First-principles data

Zr3FeRh2 (P4/mmm); SevenNet-0 (machine-learned potential) (remark: doubtful: it relaxed to a cell whose proportions differ from the given one's by over 8%); G_VRH 23.97 GPa; E_VRH 68.49 GPa; C11 174.5 GPa; C12 146.0 GPa; C13 149.9 GPa; C33 212.0 GPa